Task: estimate the PBEsol on HSE06 geometries result for iridium replacing gallium in GaN (charge 0, spin 1, about Cs symmetry, nucleus: Ga with 4 N at 1.93 to 1.96 Å, 3.2 Å from the atom with the most spin) (remark: the isotropic part lacks core polarization).
Answer: isotropic hyperfine parameter a(⁶⁹Ga) -11.1 MHz and b(⁶⁹Ga) (axial hf term, A∥ = a + 2b) 0.71 MHz